Calculated properties

tetragonal CrMnCo$_{4}$GaSn (P4/mmm), (1 1 3) slab | r2SCAN | surface energy γ 2.0 J/m^2
rhombohedral Ta$_{16}$CuGa$_{7}$C$_{4}$ (R3m), (10$\bar{1}$1) slab | r2SCAN | surface energy γ 2.3 J/m^2
monoclinic Ga$_{2}$AlAs$_{3}$ (C2), (4 2 $\bar{3}$) slab | r2SCAN | surface energy γ 0.8 J/m^2
trigonal BiRh$_{3}$S$_{6}$ (P$\bar{3}$1c), (0001) slab | r2SCAN (remark: may be polar) | surface energy γ 0.7 J/m^2
tetragonal V$_{6}$IrSi (P$\bar{4}$m2), (1 0 0) slab | r2SCAN | surface energy γ 2.9 J/m^2
hexagonal LiSn$_{4}$ (P$\bar{6}$m2), (10$\bar{1}$1) slab | r2SCAN | surface energy γ 0.4 J/m^2
Ga2GeSe (I-42d), (101) surface | r2SCAN+rVV10 (remark: may be polar) | surface energy γ 0.9 J/m^2
TiPdPb (Fmm2), (311) surface | r2SCAN (remark: may be polar) | surface energy γ 1.3 J/m^2
orthorhombic Bi$_{4}$O$_{4}$I$_{3}$Cl (Amm2), (0 1 5) slab | r2SCAN+rVV10 | surface energy γ 0.3 J/m^2
SiP4SeCl2 (P21/c), (20-5) surface | r2SCAN+rVV10 (remark: may be polar) | surface energy γ 0.2 J/m^2
monoclinic Co$_{5}$Pt$_{2}$ (C2/m), (1 1 1) slab | r2SCAN | surface energy γ 2.1 J/m^2
orthorhombic MgAlSiAs$_{3}$ (C222$_{1}$), (0 1 1) slab | r2SCAN | surface energy γ 0.8 J/m^2
rhombohedral LuScPdB$_{3}$C$_{3}$Bi (R3), (10$\bar{1}$7) slab | r2SCAN | surface energy γ 1.4 J/m^2
tetragonal BaAl$_{2}$Ge$_{2}$ (I4/mmm), (1 0 4) slab | PBEsol | surface energy γ 0.6 J/m^2
tetragonal MgHgSn$_{2}$P$_{4}$ (I$\bar{4}$2m), (2 1 1) slab | r2SCAN+rVV10 | surface energy γ 0.8 J/m^2
monoclinic BaSeF (C2/m), (1 1 $\bar{1}$) slab | r2SCAN | surface energy γ 0.2 J/m^2
rhombohedral Sm$_{6}$CrO$_{12}$ (R$\bar{3}$), (0001) slab, non-spin-polarized | r2SCAN | surface energy γ 0.8 J/m^2
monoclinic KVCl$_{6}$ (C2/c), (1 0 $\bar{1}$) slab | r2SCAN+rVV10 | surface energy γ 0.2 J/m^2
orthorhombic Ti$_{2}$Ta$_{2}$O$_{9}$ (Pmmn), (1 1 0) slab | r2SCAN | surface energy γ 0.6 J/m^2
chalcopyrite CuAlS2 (I-42d), (211) surface | r2SCAN | surface energy γ 0.8 J/m^2
monoclinic (B$_{3}$P$_{4}$H$_{16}$)(BF$_{4}$) (P2$_{1}$/m), (1 0 0) slab, another termination | r2SCAN+rVV10 | surface energy γ 0.1 J/m^2
rhombohedral Si$_{2}$B$_{7}$P$_{7}$ (R3m), (01$\bar{1}$2) slab | r2SCAN (remark: may be polar) | surface energy γ 1.8 J/m^2
LiMnIr6 (Pmmm), (041) surface | r2SCAN | surface energy γ 2.0 J/m^2
Zn4As2Br3 (Pa-3), (201) surface | r2SCAN | surface energy γ 0.5 J/m^2
rhombohedral LiSbP2S6 (#146), (0001) facet | r2SCAN | surface energy γ 0.0 J/m^2
RhBi3 (Pnma), (102) surface | r2SCAN+rVV10 | surface energy γ 0.5 J/m^2
monoclinic Tl$_{3}$BiF$_{6}$ (P2$_{1}$/c), (1 0 0) slab | r2SCAN | surface energy γ 0.1 J/m^2
tetragonal PbCdTe$_{2}$ (I$\bar{4}$2d), (1 0 2) slab | r2SCAN | surface energy γ 0.1 J/m^2
cubic Hg$_{4}$Sn$_{23}$ (I$\bar{4}$3m), (1 1 1) slab | r2SCAN+rVV10 (remark: may be polar) | surface energy γ 0.7 J/m^2
4H-zinc sulphide (P6$_{3}$mc), (10$\bar{1}$0) slab | r2SCAN | surface energy γ 0.6 J/m^2
trigonal Tl$_{3}$InSb$_{2}$Te$_{2}$Se$_{4}$ (P$\bar{3}$m1), (01$\bar{1}$2) slab | r2SCAN | surface energy γ 0.2 J/m^2
MgCd2As2 (I41/acd), (114) surface | r2SCAN+rVV10 (remark: perhaps lowered by a distortion) | surface energy γ 0.7 J/m^2